DFT results

compound; symmetry; case; method; remark; result
orthorhombic Ag2Al; Pmmn; -; PBEsol; -; near-Fermi-level density of states (DOS, window half-width ≈ 0.2 eV) 0.314 states/eV per atom
tetragonal PrMnTiSn2; I-4m2; -; PBEsol; doubtful; E_f -0.3 eV atom⁻¹
hexagonal SrPdAs; P-6m2; in the BaPdAs lattice; HSE06; -; calculated band gap 0.0 eV
Ta3W2Mo; Cmmm; -; PBEsol; -; near-Fermi-level density of states (DOS, window half-width ≈ 0.4 eV) 0.742 states/eV per atom
orthorhombic titanium triselenide (TiSe3); Cmcm; -; rev-vdW-DF2; -; V/N 22 Å3/atom
tetragonal Rh8Li3ZnGe4; I4/mmm; -; PBEsol; -; "ρ 9.633 g cm⁻³; average nearest-neighbor distance 2.534 Å; cell parameter a 5.949 Å; cell length c 11.69 Å; average of the 14 shortest interatomic distances from the Rh site 2.731 Å"
MgScIn6; P4/mmm; -; PBEsol; -; E_f -0.2 eV atom⁻¹
H2Cd2O3; P-3m1; -; BEEF-vdW; -; V/N 12 Å3/atom
Mn2RuZnC; P4/mmm; -; vdW-DF2; not the ground state; magnetic moment per atom 1.2 μB/atom
monoclinic TaCuTe2; P21/m; -; vdW-DF; -; near-Fermi-level density of states (DOS, window half-width ≈ 0.2 eV) 0.303 states/eV per atom
ScPb2TaO6; I4/m; at 6 GPa; r2SCAN; -; V/N 13 Å3/atom
trigonal RuIrCo; P3m1; -; PBEsol; -; V/N 13 Å3/atom